Computed values

| formula | space group | theory | ΔEf [eV/atom] | measured |
|---|---|---|---|---|
| Al4Au2PtPdCa2 | Amm2 | DFT (r2SCAN) | -0.8 | - |
| InZrSc | I4mm | r²SCAN+D3(BJ) | -0.4 | - |
| Nb2Si3C5 | P3m1 | hybrid DFT (HSE06) | 0.0 | - |
| AgNCO | P2_1/m | r²SCAN+D3(BJ) | -0.3 | formation enthalpy -88.3 kJ/mol (298.15 K) |